First-principles data

1. Cd3Sc (space group P63/mmc), (0001) face, 4.8 Å slab: DFT (PBEsol) vacuum work function 4.12 eV
2. ZrTaTe4 (space group P2/m): PBE+D3(BJ) volume per atom 26.7 A^3/atom
3. InSc3YN5 (space group Cm), neutral N vacancy (V_{N}) (next to 2 In and 4 Sc), relative to the pure elements, supercell of 30 atoms: PET-OMat-S+D3(BJ) (machine-learned potential) formation energy E_f 2.58 eV
4. Li4AgCuSb2 (space group R3m), (11-20) surface, 11.5 Å film: DFT (PBEsol) electron affinity 3.51 eV
5. CuSn, (10-10)-cut slab, ~11 Å thick: r2SCAN+rVV10 (remark: doubtful) electronic density of states near the Fermi level (within about 0.2 eV) 0.447 states/eV per atom
6. HfZrO4 (space group Pc), (010) surface, 5.0 Å film: DFT (PBEsol) ⟨dNN⟩ 1.999 Å, height difference between the highest and lowest nuclei in the film 4.186 Å, minimum distance between any two atoms 1.950 Å
7. Ag3Ca3SbP2 (space group P-62m): WC calculated band gap 0.00 eV
8. MoWSeTe3 (space group Pm): DFT-LDA calculated band gap 0.72 eV
9. B20 nickel monosilicide (space group P213), (001) face, 11.2 Å slab: r2SCAN meta-GGA surface energy σ 0.88 J/m^2
10. Sc4AlY2N7 (space group C2/m): DFT (PBE) enthalpy of formation -1.64 eV per atom
11. NiPdMn2 (space group P4/mmm), (110) face, 6.1 Å slab: DFT (PBEsol) ⟨dNN⟩ 2.491 Å, height difference between the highest and lowest nuclei in the film 4.135 Å, minimum distance between any two atoms 2.377 Å
12. ZnHg2Te3 (space group Imm2): Stillinger-Weber (force field) minimum optical phonon frequency ω_min at the Γ point (imaginary modes negative) 46.69 cm-1